HSE06-D3(BJ)//r2SCAN+rVV10 predicts that the reaction Mn* + 2 Cl* + 2 PEt3(g) → Mn vacancy + MnCl2(PEt3)2(g) at a top Mn atom (originally bonded to 5 Cl) on MnCl$_2$(10$\bar{1}$4) facet (1.58 nm² surface cell) (remark: not checked against measurements) has a ΔE$_{overall}$ per atom removed of 0.49 eV.
rev-vdW-DF2 predicts that the band of the Si-O stretch of OH bonded to In and Si (one mode per cell) at the reacting site after the step O-H* + InMe3 → O-InMe2* + CH4 on hydroxylated α-cristobalite SiO$_2$(101) (single silanols, 4.9 OH/nm²) (cell area 1.6 nm²) (remark: the product may have lower forms) has an avg. bond length (stretching bonds) of 1.672 Å.
r2SCAN+rVV10 gives SnO (tin(II) oxide) [#129] (litharge structure, in tension along [001], other stresses relaxed) an interatomic distance of the most elongated Sn-O neighbor pair at 0% strain in tension of 2.219 Å, an interatomic distance of the most elongated Sn-O neighbor pair at 1% strain in tension of 2.220 Å, an interatomic distance of the most elongated Sn-O neighbor pair at 2.5% strain in tension of 2.220 Å, an interatomic distance of the most elongated Sn-O neighbor pair at 5% strain in tension of 2.220 Å, an interatomic distance of the most elongated Sn-O neighbor pair at 5.6% strain in tension of 2.221 Å and an interatomic distance of the most elongated Sn-O neighbor pair at 6.2% strain in tension of 2.221 Å.
HSE06 (partly with r2SCAN force constants) + T-matrix and Boltzmann transport predicts that V_Se in ZnSe (zinc monoselenide) (net charge +2 per defect, number density 1 x 10^20/cm^3, scattering by free charge carriers excluded) (remark: the same calculation in r2SCAN missed its lab check on dopants that give free carriers; the defect's scattering is probably a little low; a lower structure may have been missed; this charge state may not be the stable one) has a defect contribution to the mean phonon scattering rate at 0.5 THz of 0.44 ns⁻¹, a defect contribution to the mean phonon scattering rate at 1 THz of 10 ns⁻¹, a defect contribution to the mean phonon scattering rate at 1.5 THz of 77 ns⁻¹, a defect contribution to the mean phonon scattering rate at 2 THz of 95 ns⁻¹ and a defect contribution to the mean phonon scattering rate at 3 THz of 110 ns⁻¹.
r2SCAN+rVV10 predicts that the band of the bend of IrH bonded to 9 Ir (2 modes per cell) at the reacting site after the step OH* → O* + H* (earlier: OH is adsorbed alone) on clean Ir(111) (cell area 1.0 nm²) (remark: not checked against measurements; the product may have lower forms) has an IR intensity per cell with the field normal to the surface of 0.0 km/mol.
harmonic transition-state theory on rev-vdW-DF2 gives the reaction Ni(tmeda)* → Ni* + tmeda* on Si-terminated NiSi2(111) precovered with 15.6 Ni per nm² (1.15 nm² cell, tmeda: tetramethylethylenediamine) (remark: this method missed its lab check on clean surfaces' barriers; the barrier may be too high, as the path starts above the reactants' lowest state; the saddle has no imaginary mode on a rigid slab; the program warned about an electronic state) a base-10 logarithm of the forward reaction rate constant in s⁻¹ at 200 °C of 5.2, a base-10 logarithm of the forward reaction rate constant in s⁻¹ at 300 °C of 6.3, a base-10 logarithm of the forward reaction rate constant in s⁻¹ at 400 °C of 7.1 and a log10 of the reverse rate coefficient in s⁻¹ per surface site at 300 °C, for unit coverages of the reacting species of 6.6.
ωB97M-V/SMD//B3LYP-D4 with no outer waters and a literature proton hydration energy gives the aqueous equilibrium [Ba(C6H5O7)(H2O)5]⁻ + 2 H2O ⇌ [Ba(C6H5O7)(OH)(H2O)6]²⁻ + H⁺ (ligand, in any protonation state: citrate) (remark: this method missed its lab check; the method's mean absolute error on like measurements is 4.1 log units) a −log K$_a$ at 25 °C of 20.3 and a Δ$_r$G° at 25 °C of 116.0 kJ mol⁻¹.
BEEF-vdW on rev-vdW-DF2 geometries gives an ordered monolayer of the amine C12H27N (R-NH2 → RNH2*, R = dodecyl) on bare (110) surface of RuO$_2$ (grafting density 5.1 molecules/nm², 2 per simulation cell) (remark: this kind of calculation missed its lab check; r2SCAN+rVV10's magnetism here may be an artefact; such changes were mostly too negative; not every molecule is bonded to the surface; without spin, though the layer may be magnetic) a work function change upon coating of -1.43 eV.
RPBE on r2SCAN geometries gives palladium diffusion via vacancies in TaC (tantalum(IV) carbide) [#225] (substitutional on the C site, paired with V_C) (remark: not checked against measurements; activation energies built on it missed their lab check) a barrier to long-range 3D migration of 3.07 eV and an energy of the highest solute–vacancy exchange transition state above the lowest-energy solute–vacancy pair of 2.57 eV.
HISS predicts that C_O + H near the interface of amorphous Al$_2$O$_3$ on amorphous In$_3$GaZn$_2$O$_8$ (at a depth of 0.3 Å in amorphous Al$_2$O$_3$ from interface 1) (remark: one site in one model; includes a wider rearrangement of the stack; not checked against measurements) has a binding energy E$_b$ referenced to an isolated H atom, positive for a bound state, with the defect charge unchanged at +4 of 2.05 eV, a binding energy E$_b$ referenced to an isolated H atom, positive for a bound state, with the defect charge unchanged at +2 of 2.52 eV and a binding energy E$_b$ referenced to an isolated H atom, positive for a bound state, with the defect charge unchanged at 0 of 2.77 eV.
HSE06 gives Cr on Ga's site in Ga7AlAs8 [F-43m] (an ordered alloy, on the 4a site with 4 As neighbours at a mean 2.46 Å, with the pure elements as reservoirs) (remark: a hybrid suits this metal reservoir poorly; not checked against measurements) a formation energy ΔE$_f$ with the Fermi level at the center of the bandgap of 1.50 eV, a lowest-formation-energy charge state at midgap of -1 e, an E$_f$(q = +1, E$_F$ = E$_{VBM}$) of 1.41 eV, an E$_f$(q = 0, E$_F$ = E$_{VBM}$) of 1.57 eV and an E$_f$(q = -1, E$_F$ = E$_{VBM}$) of 2.24 eV.
ωB97M-V/SMD//B3LYP-D4 gives the second transition structure for H$_2$O$_2$ oxidation of the Al-N bond in water, Al(OH)$_2$(H$_2$O)-NH$_2$ cluster representing AlN (3 further explicit waters, etchant at 1 mol/L, multistep oxidation; at this point: N-O forms, Al-N breaks, O-O breaks and H transfer) (remark: probably too high, as this functional overestimates saddles with a long O-O bond) a Wiberg bond order between the central Al and the leaving N of 0.12, an IAO charge on the central Al atom of 1.52 e and a leaving-nitrogen IAO charge of -0.67 e.
r2SCAN on HSE06 geometries gives an yttrium atom occupying a zirconium lattice site paired with a titanium atom occupying a zirconium lattice site (Y$_\text{Zr}$–Ti$_\text{Zr}$) in m-zirconium(IV) oxide (charge 0, spin 1/2, about C1 symmetry, nucleus: Y with 7 O at 2.16 to 2.47 Å, part of the defect, 4.61 Å from the atom with the most spin) (remark: a lower, rearranged state exists; the isotropic part lacks core polarization) an isotropic part of the ⁸⁹Y hyperfine tensor of -5.44 MHz and an axial component b of the ⁸⁹Y hyperfine tensor (where A∥ = a + 2b) of -1.33 MHz.
PBEsol on HSE06 geometries predicts that hydrogen in an interstitial position paired with an aluminum atom occupying an yttrium lattice site (H$_\text{i}$–Al$_\text{Y}$) in C-type yttrium sesquioxide (charge 0, spin 1/2, on the Y site with 6 O at a mean 2.28 Å, about C1 symmetry, nucleus: O with 4 Y at 2.24 to 2.30 Å and 1 H at 2.45 Å, 2.45 Å from the atom with the most spin) (remark: this charge is never the stable one) has an isotropic hyperfine interaction with the oxygen-17 nucleus of -7.19 MHz, an anisotropic part b of the ¹⁷O hyperfine interaction (A∥ = a$_{iso}$ + 2b) of -5.80 MHz, an e²qQ/h for ¹⁷O of 0.97 MHz and an atomic spin population (Voronoi partitioning) of 0.035 electrons.
HSE06 on r2SCAN+rVV10 geometries gives polar orthorhombic (Pca21) Hf0.5Zr0.5O2 with N on 3.12% of the anion sites and F on 3.12% of the anion sites (stress-free, one quasi-random Hf16Zr16O60N2F2 cell, uniform polarization reversal with the polar and spacer layers swapping roles) (remark: not checked against measurements) a polarization switching barrier of 75.9 meV per formula unit.
HSE06 ΔSCF gives a Si atom (bonded to 1 H at 1.49 Å and 3 Si at 2.32 to 2.33 Å; bonded to the added H; 2.0 Å into the Si from the interface) at a Si vacancy with added H (charge -1; 3.0 Å into the Si from the interface) in a stack of atomistic model 3 of SiO$_2$ on the (001) surface of silicon (remark: atoms' shifts narrowly missed their lab check; one small model of the interface; atoms move off their sites; the frozen core made Si's shifts 12% too large in test molecules) a defect-induced shift in the Si 2p binding energy of the same atom of -0.37 eV.
r2SCAN+rVV10 gives the etch step CH3Cl(g) → CH3 (on 1 O) + Cl (on 1 Ge) (CH3Cl breaking its C-Cl bond) on clean (110) face of GeO$_2$ in the tetragonal rutile structure (1.07 nm² surface cell) (remark: sensitive to the slab's thickness; charges from the smooth valence density) an AIM atomic charge of the reacting Ge at the TS geometry of 2.46 e, an AIM atomic charge of the reacting O at the TS geometry of -1.18 e, an AIM atomic charge of the reacting C at the TS geometry of 0.00 e and an AIM atomic charge of the reacting Cl at the TS geometry of -0.47 e.
r2SCAN gives a Zn atom (bonded to 4 O; to 5 O without the defect; 3.22 Å from the defect) at an O vacancy holding two H (charge 0; as two H on metals; the missing O was bonded to 4 Zn; nearest metals Zn at 1.6 Å, Zn at 2.1 Å, Zn at 2.1 Å, Zn at 2.7 Å and Zn at 3.5 Å) in non-crystalline Ga-Zn oxide of metal composition Ga:Zn = 1:5 (remark: such values missed their lab check; a learned potential made the glass; includes a lasting rearrangement of the glass) a ⁶⁷Zn NQCC (C_Q) of -31.6 MHz and a quadrupolar asymmetry of 0.89.
r2SCAN+rVV10 predicts that polar orthorhombic (Pca21) Hf$_{0.5}$Zr$_{0.5}$O$_2$ with N on 3.12% of the anion sites and compensating vacancies on 1.56% of the O sites ((111) film, ε$_{xx}$ = ε$_{yy}$ = -2%, single SQS cell (Hf$_{16}$Zr$_{16}$O$_{61}$N$_2$)) has a Z*(Hf), mean of 5.21 e, a Z*(Zr), mean of 5.29 e, a Z*(O), mean of -2.65 e and a Z*(N), mean of -3.11 e.
harmonic transition-state theory on RPBE//rev-vdW-DF2 gives the reaction MoH2Cp2* + O* → MoH2(Cp)* + cyclo[CH(O)CHCHCHCH]* on Mo(110) precovered with 11.4 O per nm² (surface cell area 1.75 nm²) (remark: an adsorbate's ring lies on the surface, and has nearly left its metal; the layer rearranges into a lower form than its reference; the layer has a lower arrangement that the search missed; the barrier may be far too high, as the path may not begin at the reactant's lowest pose; the barrier may be too low, as DFT didn't follow the whole path; DFT didn't follow the whole path; may be too fast, as any rise to the separated fragments isn't counted) a log10 k$_{fwd}$ (s⁻¹ per site, unit coverages) at 200 °C of -6.5, a log10 k$_{fwd}$ (s⁻¹ per site, unit coverages) at 300 °C of -3.0 and a log10 k$_{fwd}$ (s⁻¹ per site, unit coverages) at 400 °C of -0.6.
rev-vdW-DF2 predicts that an ordered monolayer of the carboxylic acid C13H10O2 (R-COOH → RCOO* + ½ H2, R = biphenyl-4-yl) on clean Rh(111) (grafting density 4.02 molecules/nm², 2 per simulation cell) (remark: this kind of calculation missed its lab check) has an adlayer thickness from the outermost atom of the uncoated surface to that of the adsorbates, disregarding hydrogen of 11.1 Å.
r2SCAN predicts that an O atom (bonded to 1 In, 1 Ga and 1 Zn; 3.93 Å from the defect) at interstitial H (charge +1; as a hydroxyl; nearest metals Ga at 2.4 Å, Ga at 2.6 Å, In at 2.8 Å, In at 3.1 Å and Zn at 3.3 Å) in underdense amorphous InGaZnO$_4$ of density 5.24 g/cm³ (remark: such values missed their lab check; a learned potential made the glass; includes a lasting rearrangement of the glass) has a nuclear quadrupole coupling constant C_Q of ¹⁷O of 5.82 MHz and a quadrupolar asymmetry of 0.52.
TASK on r2SCAN geometries predicts that S-doped In$_2$O$_3$ (Ia-3, 4.8×10²⁰ cm⁻³, 1.04% of O sites substituted) (neutral dopants in a periodic supercell, undoped r2SCAN lattice parameters, without SOC) (remark: not checked against measurements) has an rms electron–defect scattering matrix element of the dopant multiplied by supercell volume Ω, for q = 0.54 Å⁻¹ at 0.99 eV from the conduction band edge of 21 eV Å³.
PBE0-D3(BJ)//ωB97X-D3(BJ) gives the gas-phase dissociative electron attachment e⁻ + SePh2 → SePh + Ph⁻ (remark: not checked against measurements) a 0 K thermochemical threshold energy of 2.09 eV.